DFT results

Rb2Np3RuO12 (P-1)
functional: r2SCAN+U
Ru-projected spin moment magnitude from a calculation with spin-orbit coupling: 1.03 μB
net μ_spin (SOC): 2.92 μB per formula unit

PbNiIO6 (P312)
functional: r2SCAN shifted to the HSE06 gap
ordinary refractive index at 589 nm: 2.67
RI at 589 nm (along c): 2.48

La2Rh3Cu7 (P2/m)
functional: r2SCAN meta-GGA
per-atom electron population of the occupied Cu(3d) states: 9.7
band center ε_3d − E_F of occupied Cu states: -3.02 eV

Li2Sr2Al(PO4)3 (P2_1/c)
functional: r2SCAN meta-GGA
average electron effective mass: 0.56 m₀

PdAg12Au3 (P4/mmm)
functional: r2SCAN meta-GGA
E_f: -0.06 eV/atom

BaRh2GaAs (I4mm)
functional: r2SCAN meta-GGA
density of states at the Fermi level: 0.25 per eV per atom

RbAgMoBr6 (C2/c)
functional: r2SCAN+U+rVV10
V/N: 34.4 Å³ per atom

SrNi4As2 (R-3m)
functional: r2SCAN meta-GGA
electric field gradient (EFG) V_zz at strontium nuclei: -2.93 ×10²¹ V/m²
Sr-site field-gradient asymmetry parameter: 0.00
absolute value of eQV_zz/h at the strontium nucleus: 21.6 MHz
frequency of the uppermost Sr NQR line: 3.60 MHz
electric field gradient (EFG) V_zz at arsenic nuclei: -6.97 ×10²¹ V/m²
As-site field-gradient asymmetry parameter: 0.00

BaBiAs (C2/m)
functional: r2SCAN+rVV10
real part of the dielectric constant at a wavelength of 633 nm: 4.0
ε_2 at 633 nm: 11

ScIr2Ga (P4/mmm)
functional: r2SCAN meta-GGA
⟨V_Bader⟩(Sc): 8.8 Å³
⟨V_Bader⟩(Ir): 19.9 Å³
⟨V_Bader⟩(Ga): 11.5 Å³

K3Ti2NbO8 (P-3m1)
functional: HSE06 hybrid DFT
computed E_g (direct): 4.28 eV
computed E_g (with SOC): 4.07 eV

tungsten trioxide (WO3) (R-3c)
functional: r2SCAN meta-GGA
electron DOS mass m_de: 1.8 m₀
effective conduction band density of states (300 K): 6e+19 cm^-3
CB1–CB2 separation: 0.00 eV
hole eff. mass: 3.3 m₀
density of states effective mass of holes: 15 m₀
effective density of states for holes at T = 300 K: 1.5e+21 cm^-3

Mo3B (Cmcm)
functional: r2SCAN meta-GGA
C44: 100 GPa
C55: 174 GPa
C66: 119 GPa

LaNiAuAl5 (Imm2)
functional: r2SCAN meta-GGA
per-atom electron population of the occupied Au(5d) states: 9.5
band center ε_5d − E_F of occupied Au states: -6.49 eV
per-atom electron population of the occupied Al(3p) states: 2.2
band center ε_3p − E_F of occupied Al states: -3.75 eV

EuMo(PO4)2 (P-1), 151Eu Mössbauer resonance
functional: r2SCAN meta-GGA
δ_IS (Eu, rel. to EuF3): -7.0 mm/s

Rb3CeAc2S6 (C2/m)
functional: r2SCAN+rVV10
V/N: 31.5 Å³ per atom